{"compound": "AgNCO", "space_group": "Cmcm", "system": "Cl substituting for O, 12.5% Cl", "method": "r2SCAN+D3(BJ)", "net spin magnetic moment per cell [μB]": 1, "largest on-site spin moment [μB]": 0.187}
{"compound": "Cu2ZnGeTe4", "space_group": "I-4", "system": "Co substituting for Cu (site 2 of 2), 1 in 10", "method": "PBEsol", "remark": "doubtful: the moment doesn't fit the electron count, so bands are partly filled on this k-mesh", "net spin magnetic moment per cell [μB]": 1.707, "largest on-site spin moment [μB]": 1.398}
{"compound": "Gd3InO6", "space_group": "R-3", "system": "Tl substituting for In (site 2 of 2), 1 in 4", "method": "r2SCAN", "net spin magnetic moment per cell [μB]": 84, "largest on-site spin moment [μB]": 6.912}
{"compound": "MgIn₂GeO₆", "space_group": "No. 146", "system": "neutral V_{Mg}, 40-atom simulation cell", "method": "HLE17", "net spin magnetic moment per cell [μB]": 2, "largest on-site spin moment [μB]": 0.360}
{"compound": "Ga7AlTe3Se5", "space_group": "P3m1", "system": "Cl substituting for Se (site 4 of 5), 6.67% Cl", "method": "DD-r2SCANH", "remark": "doubtful", "net spin magnetic moment per cell [μB]": 1}
{"compound": "chalcopyrite CuBSe₂", "space_group": "No. 122", "system": "Cr_{B}, site fraction 1/10", "method": "r2SCAN+rVV10", "net spin magnetic moment per cell [μB]": 3, "largest on-site spin moment [μB]": 3.149}
{"compound": "ZrGeO₄", "space_group": "No. 88", "system": "B_{Ge}, site fraction 1/8", "method": "LDA", "net spin magnetic moment per cell [μB]": 1, "largest on-site spin moment [μB]": 0.215}
{"compound": "InZnBr₃", "space_group": "No. 1", "system": "neutral Zn_{In} (site 2 of 2), 30-atom simulation cell", "method": "PBEsol", "net spin magnetic moment per cell [μB]": 1}
{"compound": "chalcopyrite MgSiAs₂", "system": "Co_{Si}, site fraction 1/10", "method": "PBEsol+SOC", "net spin magnetic moment per cell [μB]": 1.004, "largest on-site spin moment [μB]": 0.828, "maximum on-site orbital magnetic moment (absolute value) [μB]": 0.090}
{"compound": "Mn₂InTaO₆", "space_group": "No. 146", "system": "neutral Mn_{In}, 40-atom simulation cell", "method": "r2SCAN+rVV10", "net spin magnetic moment per cell [μB]": 6, "largest on-site spin moment [μB]": 4.317}
{"compound": "Ta₄Co₅Sb₅", "space_group": "No. 82", "system": "Fe_{Co} (7-fold site), site fraction 1/10", "method": "r2SCAN", "net spin magnetic moment per cell [μB]": 1, "largest on-site spin moment [μB]": 1.294}
{"compound": "Al₇P₂As₅", "space_group": "No. 8", "system": "neutral V_{As} (site 4 of 5), 42-atom simulation cell", "method": "optPBE-vdW", "net spin magnetic moment per cell [μB]": 0.999, "largest on-site spin moment [μB]": 0.055}